DFT results

Crystal	Case	Functional	Remark	Internuclear distance of the chlorine-boron bond [Å]	Cl–Hf bond length to the surface [Å]	Accepted H-bond length (H···acceptor, N donor) [Å]	Height relative to the topmost heavy atom of the surface before adsorption [Å]
amino-functionalized (001) facet of monoclinic-phase HfO2, carrying 3.8 NH2 bridges and 3.8 OH bridges per nm²	Cl atom (bonded to B, and to Hf of the surface; accepting an H bond from N) of intact adsorbed BCl3, coverage 0.95 per nm²	r2SCAN+rVV10	the surface is metastable, as it has a lower form	1.95	2.92	2.56	1.6